Calculated properties

Li5NBr2 (space group Immm); HSE06 hybrid DFT; longest Li bond length in the first coordination shell: 1.941 Å
LiSc₂OsO₆ (space group P2₁/c, monoclinic), under biaxial strain of +1% in the (001) plane; r2SCAN meta-GGA; longest Li bond length in the first coordination shell: 2.074 Å; out-of-plane strain normal to (001): -1.593 %
LiCuAg₃Zn₄ (space group Imm2, orthorhombic), under biaxial strain of +1.5% in the (010) plane; r2SCAN meta-GGA; longest Li bond length in the first coordination shell: 2.843 Å; out-of-plane strain normal to (010): -1.104 %
LiO₃ (space group Imm2, orthorhombic); r2SCAN meta-GGA; longest Li bond length in the first coordination shell: 2.224 Å
Li₄CdN₂ (space group C2/m, monoclinic), under biaxial strain of -2.4% in the (0001) plane; r2SCAN meta-GGA; longest Li bond length in the first coordination shell: 2.447 Å; out-of-plane strain normal to (0001): 0.621 %
LiMgCu12Al2 (space group Imm2), -0.8% biaxial strain in the (010) plane; r2SCAN meta-GGA; longest Li bond length in the first coordination shell: 2.582 Å; out-of-plane strain normal to (010): 0.395 %
Ir6LiAl5 (space group Cmmm), +1% uniaxial strain along [001]; r2SCAN meta-GGA; longest Li bond length in the first coordination shell: 2.591 Å; average transverse strain: -0.250 %
LiAlSiGeO₆ (space group P2, monoclinic), under biaxial strain of +1% in the (010) plane; HSE06 hybrid DFT; longest Li bond length in the first coordination shell: 2.027 Å; out-of-plane strain normal to (010): -1.441 %
LiCoN (space group Pmn2₁, orthorhombic), under biaxial strain of +3% in the (010) plane; r2SCAN meta-GGA; longest Li bond length in the first coordination shell: 2.018 Å; out-of-plane strain normal to (010): -2.459 %
LiTaS₃ (space group Pnma, orthorhombic), under biaxial strain of +1% in the (010) plane; r2SCAN meta-GGA; longest Li bond length in the first coordination shell: 2.512 Å
LiCuZnHfS₄ (space group P222, orthorhombic); HSE06 hybrid DFT; longest Li bond length in the first coordination shell: 2.401 Å